Bi₅P₂Sr₁₂ (C2/m) by r2SCAN+rVV10 => Sr–P nearest-neighbor distance 2.97 Å, Sr–Bi nearest-neighbor distance 3.31 Å
Cu₂SiY₂ (C2/c) by r2SCAN meta-GGA => Cu–Si nearest-neighbor distance 2.47 Å, Y–Cu nearest-neighbor distance 2.91 Å
Mg₄Rh₅Ti (P4/mmm) by r2SCAN meta-GGA => Ti–Rh nearest-neighbor distance 2.62 Å, Mg–Rh nearest-neighbor distance 2.64 Å
BiCoF₆Rb (P3) by r2SCAN+U => Co–F nearest-neighbor distance 2.02 Å, Bi–F nearest-neighbor distance 2.20 Å, Rb–F nearest-neighbor distance 2.75 Å
BaCaRu₂Si₂ (P4mm) by r2SCAN meta-GGA => Ru–Si nearest-neighbor distance 2.38 Å, Ca–Ru nearest-neighbor distance 2.99 Å, Ba–Ru nearest-neighbor distance 3.38 Å
C₉H₁₀AsNO₄ (P1̄) by r2SCAN+rVV10 => H–O nearest-neighbor distance 0.99 Å, H–N nearest-neighbor distance 1.03 Å, C–H nearest-neighbor distance 1.08 Å, C–O nearest-neighbor distance 1.24 Å, nearest-neighbour spacing d(C–C) 1.33 Å, C–N nearest-neighbor distance 1.36 Å
GeOCl2 (Pnna) by r2SCAN+rVV10 => Ge–O nearest-neighbor distance 1.75 Å, Ge–Cl nearest-neighbor distance 2.11 Å
Rb2Ta(IO3)6 (R-3) by r2SCAN meta-GGA => I–O nearest-neighbor distance 1.81 Å, Ta–O nearest-neighbor distance 1.99 Å, Rb–O nearest-neighbor distance 2.95 Å
čejkaite (C₃Na₄O₁₁U) (Cc) by r2SCAN meta-GGA => C–O nearest-neighbor distance 1.25 Å, U–O nearest-neighbor distance 1.83 Å, Na–O nearest-neighbor distance 2.31 Å
F₆GdHgNa (P3) by r2SCAN meta-GGA => Na–F nearest-neighbor distance 2.28 Å, Gd–F nearest-neighbor distance 2.32 Å, Hg–F nearest-neighbor distance 2.39 Å
Al₃Sc₃Zn (Imm2) by r2SCAN meta-GGA => Zn–Al nearest-neighbor distance 2.50 Å, nearest-neighbour spacing d(Al–Al) 2.60 Å, Sc–Al nearest-neighbor distance 2.93 Å, Sc–Zn nearest-neighbor distance 2.93 Å
CoMn₂Rh (Imm2) by r2SCAN meta-GGA => Mn–Co nearest-neighbor distance 2.52 Å, Co–Rh nearest-neighbor distance 2.56 Å
Ba2AuGa3Sn4 (P-4m2) by r2SCAN meta-GGA => Ga–Sn nearest-neighbor distance 2.72 Å, Au–Sn nearest-neighbor distance 2.83 Å, Ba–Au nearest-neighbor distance 3.58 Å
Br₅Cs₂NbS (I4mm) by r2SCAN+rVV10 => Nb–S nearest-neighbor distance 2.19 Å, Nb–Br nearest-neighbor distance 2.58 Å, Cs–Br nearest-neighbor distance 3.72 Å
AgCaF₆Tl (P4₂nm) by r2SCAN meta-GGA => Tl–F nearest-neighbor distance 2.17 Å, Ca–F nearest-neighbor distance 2.24 Å, Ag–F nearest-neighbor distance 2.37 Å
C₁₂H₂₄Ca₂CoN₆O₂₄ (P1̄) by r2SCAN+U+rVV10 => O–H nearest-neighbor distance 0.97 Å, C–H nearest-neighbor distance 1.08 Å, O–N nearest-neighbor distance 1.23 Å, C–O nearest-neighbor distance 1.26 Å, C–N nearest-neighbor distance 1.33 Å, Co–N nearest-neighbor distance 2.08 Å